Calculated properties

missing As atom near the Al2O3/GaAs(001) interface, As-terminated on the GaAs side, 6.5 Å into the GaAs from interface 1, the upper As-terminated (001) face of GaAs against Al2O3, at a site bonded to 4 Ga by HSE06 hybrid DFT (remark: one site in one model; shallow levels aren't counted; the defect moves or rebonds away from this site) => stable charge with the Fermi level at the VBM of GaAs 1 e, stable charge with the Fermi level at the CBM of GaAs -3 e